Simulation summary

r²SCAN predicts that Zn₂AlSiPSe₄ (I4̄, tetragonal) has a volumetric mass density of 4.36 g/cc, an energy relative to competing phases of 21 meV per atom and an E_coh of 3.48 eV per atom.
r²SCAN gives La₂SnO (P2₁/c, monoclinic) a magnetic moment per atom of 0.00 Bohr magnetons per atom.
r²SCAN gives a (110) slab of Ca₃Al₂Ge₃O₁₂ garnet a surface energy γ of 1.55 J/m2.
r²SCAN gives a neutral vacancy on the N sublattice (VN) in Hf₂TaN₃ (I4/mmm, tetragonal) (nitrogen-rich environment) a defect formation enthalpy ΔHf of 0.49 eV.
r²SCAN predicts that Ba2MnTiO6 (R3m) has a G-modulus of 72 GPa and a tensile modulus of 183 GPa.
r²SCAN gives a (101̄0) slab of Sc₃Ti₂B₄N₃ (P6₃mc, hexagonal) an electron work function of 3.19 eV.
r2SCAN+rVV10 gives Ta₂MoO₈ (Cmcm, orthorhombic) a volumetric mass density of 6.40 g/cc, an energy relative to competing phases of 105 meV per atom and an E_coh of 6.78 eV per atom.
r²SCAN predicts that Hf₂ZrO₆ (P2₁/c, monoclinic) has a magnetic moment per atom of 0.00 Bohr magnetons per atom.
PET-MAD, on structures that it relaxed and DFT didn't predicts that the (012) surface of Ir8Ge7B (Pm) (remark: on the Ge3B side of (012), O next to B, H to Ir) has an activation energy for H₂O* dissociation (ML potential energies and geometries) of 0.11 eV, a transition-state energy ETS for dissociative adsorption of H₂O (ML force field for both relaxation and energies) of -0.34 eV and a co-adsorption energy of neighbouring H₂O fragments from a machine-learning interatomic potential at its own optimised geometries of -1.63 eV.
the study of doping limits (r2SCAN+rVV10, against HSE06's band edges) predicts that ordered Ge₀.₇₅Si₀.₂₅Te (Pmn2₁, orthorhombic) has an E_CBM − E_pin for n-type doping of 0.84 eV and a p-type Fermi-level pinning energy above the valence-band maximum of -0.19 eV.
HSE predicts that RbScW₂O₈ (P2/c, monoclinic) has a calculated Eg^dir of 4.80 eV.
r²SCAN gives Ni4Cu2Be3Si3 (P-3m1) a G-modulus of 76 GPa and a tensile modulus of 203 GPa.
r²SCAN predicts that BeTeO₄ (I4̄, tetragonal) (nonmagnetic calculation) has a volumetric mass density of 3.75 g/cc and an E_coh of 4.38 eV per atom.
GGA-PBEsol predicts that In₂S₃ (Pbcn, orthorhombic) has a hydrogenic donor binding energy of 2.27 meV, a donor Bohr radius of 146.5 Å and a static dielectric constant for point-charge screening of 21.7.
r²SCAN gives Hf₇Ti₂Tl₆ (P3̄c1, trigonal) a magnetic moment per atom of 0.00 Bohr magnetons per atom.
r²SCAN gives KPd2 (P63/mmc) a heat of formation of -0.03 eV per atom.
r2SCAN+U predicts that Mn₂CrSbO₆ (R3, rhombohedral) has a bulk modulus B of 165 GPa.
r2SCAN+U predicts that SrV₄O₈ (C2/m, monoclinic) has a bulk modulus B of 83 GPa.
r²SCAN gives BaGdFe₃B₃F (P4/nmm, tetragonal) a volumetric mass density of 6.74 g/cc, an energy relative to competing phases of 137 meV per atom, an E_coh of 5.23 eV per atom and a Fermi-level density of states of 0.37 per eV per atom.
r²SCAN predicts that Sr₄Bi₆O₁₉ (I23, cubic) has a volumetric mass density of 6.91 g/cc, an energy relative to competing phases of 66 meV per atom and an E_coh of 4.17 eV per atom.
r²SCAN predicts that L21 Fe₂NbAl has a heat of formation of -0.22 eV per atom.
r²SCAN gives beta-VTeO₄ (P2₁/c, monoclinic) a bulk modulus B of 37 GPa.
r²SCAN predicts that LuZr₃N₄ (Pm3̄m, cubic) has a G-modulus of 169 GPa and a tensile modulus of 412 GPa.
r²SCAN predicts that Ta₃Ag₂ (C2/m, monoclinic) has a calculated Eg of 0.00 eV.